crystal  system  theory  remark  result
oxygen interstitial near the interface between orthorhombic Hf<sub>0.5</sub>Zr<sub>0.5</sub>O<sub>2</sub>(100) and amorphous SiO<sub>2</sub>  on the amorphous SiO<sub>2</sub> side of interface 2 at 0.5 Å, 1 O + 1 Zr neighbours in the 0 state and 1 Hf + 1 Si + 1 Zr in the -2 state  HISS  one site in one model; a metastable level in HSE06; the defect moves or rebonds away from this site; the same calculation in HSE06 missed its lab check  E<sub>t</sub> − E<sub>V</sub> (0/-1, o-Hf<sub>0.5</sub>Zr<sub>0.5</sub>O<sub>2</sub>) 2.18 eV; E<sub>t</sub> − E<sub>V</sub> (-1/-2, o-Hf<sub>0.5</sub>Zr<sub>0.5</sub>O<sub>2</sub>) 2.26 eV
V_O–NH complex near the o-Hf<sub>0.5</sub>Zr<sub>0.5</sub>O<sub>2</sub>(100)/a-Al<sub>2</sub>O<sub>3</sub> interface  0.0 Å into the a-Al<sub>2</sub>O<sub>3</sub> from interface 1  HSE  one site in one model; the passivant doesn't stay bonded at the defect; this method missed its lab check  E<sub>t</sub> − E<sub>V</sub> (+4/+3, o-Hf<sub>0.5</sub>Zr<sub>0.5</sub>O<sub>2</sub>) 1.53 eV; E<sub>t</sub> − E<sub>V</sub> (+3/+2, o-Hf<sub>0.5</sub>Zr<sub>0.5</sub>O<sub>2</sub>) 1.75 eV; E<sub>t</sub> − E<sub>V</sub> (+2/0, o-Hf<sub>0.5</sub>Zr<sub>0.5</sub>O<sub>2</sub>) 1.97 eV